DFT results

compound, symmetry, case, theory, remark, result, experiment
SrZnAsF(102), #129, "ZnF-terminated, with As beneath, from the bulk band edges", DFT-r2SCAN, -, ionisation energy 3.7 eV, -
beta-silicon nitride, -, carbon–germanium defect pair (C_{Si}–Ge_{Si}), DFT-HSE06, -, binding energy for Fermi level at the valence band maximum (> 0 is attractive) 0.27 eV; binding energy for Fermi level in the middle of the gap (> 0 is attractive) 0.15 eV; binding energy for neutral defects (> 0 is attractive) 0.15 eV, -
WMoSe4, P-6m2, Ni on W's site, r2SCAN+rVV10 with HSE06 band edges, further charges may be stable, unpaired-electron count n_unp at a net charge of +1 1; unpaired-electron count n_unp at a net charge of 0 0.00; unpaired-electron count n_unp at a net charge of -1 1, -
ScB9N, #166, dilute Co dopant, DFT-r2SCAN, it replaces Sc, solution enthalpy at the solid solubility limit 0.91 eV; volume difference relative to the pure host -1.2 Å³ per solute atom; μ_solute 1.8 μB, -
1T-vanadium disulfide(01-13), -, "S-terminated, with V beneath", r2SCAN+rVV10, -, WF 5.8 eV, -
Cu2MgSiSe4, Pmn21, "Cu migration by the vacancy mechanism, charge: 1, path: the easiest", HSE06 on a learned potential's paths, -, migration energy 0.80 eV, -
Hg2CdZnS4, I-42m, "Al on Zn's site, in the growth that favours it most", r2SCAN with HSE06 band edges, -, defect formation energy with EF halfway between the VBM and CBM -0.53 eV, -
CuMg2WO6, P21/c, "Cu and Mg on each other's sites, charge: 0", DFT-r2SCAN, -, formation energy of a close antisite pair 0.32 eV, -
Pt, Fm-3m, "(111) surface, ending in Pt over Pt", DFT-r2SCAN, -, WF 5.8 eV, "work function 5.93 eV ((111) face, relative to total-emission value 5.32 eV, field emission)"
V3Si0.5Sb0.5, Pm-3n, random alloy, DFT-r2SCAN, -, average V–Si nearest-neighbor distance 2.63 Å; average V–Sb nearest-neighbor distance 2.73 Å, -
CaMgGe, Pnma, "interstitial Mg, in the growth that favours it most", r2SCAN with HSE06 band edges, further charges may be stable, defect formation energy with EF halfway between the VBM and CBM 2.93 eV, -
UNi2Ge2(001), #139, "terminated by a half layer of U, with Ge beneath", DFT-r2SCAN, -, "shift of the outer U atoms toward the vacuum, relative to the slab midplane -0.36 Å", -
CuAuGa2O4, P-6m2, Ga vacancy, r2SCAN with HSE06 band edges, -, unpaired-electron count n_unp at a net charge of -1 0.00; unpaired-electron count n_unp at a net charge of -2 1; unpaired-electron count n_unp at a net charge of -3 0.00, -
V7Ge, Pm-3, "(110) surface, ending in half a plane of V over 2 V and VGe", DFT-r2SCAN, -, surface energy γ 2.9 J/m^2, -
Nb3Se4(21-30), #176, "Se-terminated, with Nb, Se, a half layer of Se, Se, Nb and Nb beneath and, on the other side, Nb-terminated, with Se, a half layer of Se, Se, Nb, Nb, Se and Nb beneath", DFT-r2SCAN, -, mean surface excess energy per unit area 0.75 J/m^2; tensile surface stress averaged over both faces and all in-plane directions 0.5 N/m, -
HfO2, Pca21, F on O's site next to interstitial O, DFT-HSE06, F_O–O_i(-1) has rearranged away from the named sites, binding energy for Fermi level in the middle of the gap (> 0 is attractive) 1.08 eV, -